r2SCAN+rVV10 predicts that monoclinic cobalt bismuth sulfide (Co₃Bi₂S₂) (space group C2/m) has a Fermi-level DOS including spin-orbit effects of 0.34 per eV per atom.
r2SCAN predicts that a dilute Sb dopant in orthorhombic molybdenum cobalt boride (MoCoB) (space group Pnma) (remark: it replaces Mo; with a chemical potential of -0.58 eV for the replaced atom) has a dissolution energy from the elemental solute of 3.40 eV.
r2SCAN+rVV10 with HSE06 band edges predicts that V_Cu in tetragonal ZnCuAgSiTe₄ (space group I4̄) (in the growth that favours it most) has an energy of defect formation with the Fermi level at the gap centre of -0.21 eV.
r2SCAN+rVV10 gives the (010) surface of Sr3SiO (space group Pnma) (ending in half a plane of Sr over SrSi) a vacuum work function of 2.4 eV.
r2SCAN predicts that the (001) surface of orthorhombic calcium scandate (CaSc₂O₄) (space group Pnma) (terminated by O over O and Ca) has a position of filled surface states above the valence band edge of 0.15 eV and an azimuthally averaged tensile surface stress of 0.1 N/m.
r2SCAN predicts that the (100) surface of cubic PtSbS (space group P2₁3) (terminated by SbS over Pt) has an azimuthally averaged tensile surface stress of 3.3 N/m.
r2SCAN with HSE06 band edges predicts that V_Ca in orthorhombic calcium hafnium oxide (Ca₂HfO₄) (space group Pbam) has a double donor level (2+/1+) above Ev of 0.57 eV, a double donor level (2+/1+) below Ec of 4.89 eV, a double acceptor level (1−/2−) above Ev of 1.25 eV and a double acceptor level (1−/2−) below Ec of 4.22 eV.
r2SCAN+rVV10 predicts that the (001) surface of tetragonal ThSiTe (space group I4/mmm) (terminated by Te over Th) has an out-of-plane displacement of outer tellurium atoms (positive away from the slab centre) of 0.12 Å.
r2SCAN predicts that the O_C-S_C associate in diamond (carbon) has a pair binding energy (O_C× + S_C•• → (O_C-S_C)••, positive means attraction) of 2.54 eV and a pair binding energy (O_C× + S_C• → (O_C-S_C)•, positive means attraction) of 3.73 eV.
r2SCAN+rVV10 with HSE06 band edges predicts that F_Se in tetragonal Ba₂TeSe₂ (space group I4/mmm) has a ZPL (e⁻ capture at q = 0) of 1.02 eV, a relaxation energy E_rel (electron capture, initial charge 0) of 0.64 eV, an avg. phonon energy (e⁻ capture at q = 0) of 17 meV, a lower limit of the Huang-Rhys parameter for electron capture at q = 0 of 37.8 and a classical electron capture barrier ΔEb (initial charge 0) of 0.06 eV.
r2SCAN predicts that the (110) surface of tetragonal aluminum silicide (Al₈Si) (space group I4/mmm) (terminated by 3 Al over Al₂Si) has an out-of-plane displacement of outer aluminum atoms (positive away from the slab centre) of 0.06 Å.
RPA+ on HSE06's orbitals predicts that migration of the B_C–V_C pair in 4H-silicon carbide (q = -1) (remark: this method missed its lab check) has an E_mig (within the (0 0 1) plane) of 4.17 eV.
r2SCAN with HSE06 band edges predicts that Sm on Mg's site in Mg3(BO3)2 (space group Pnnm) (site 4f at 0 0.5 0.19) (remark: further charges may be stable; 4f levels left out) has a transition level (1+/1−) above Ev of 5.52 eV and a transition level (1+/1−) below Ec of 1.75 eV.
r2SCAN+rVV10 predicts that orthorhombic Sr₃Rh intermetallic (space group Cmcm) has a calculated monolayer band gap of 0.00 eV.
r2SCAN gives the (101) surface of tetragonal calcium iridium germanide (CaIrGe₃) (space group I4mm) (terminated by a half-occupied layer of Ca over Ge) a vacuum work function of 3.4 eV.
HSE06 gives interstitial Bi in Bi2Si3O9 (space group P63/m) (remark: further charges may be stable) a double acceptor level (1−/2−) above Ev of 4.72 eV and a double acceptor level (1−/2−) below Ec of 0.37 eV.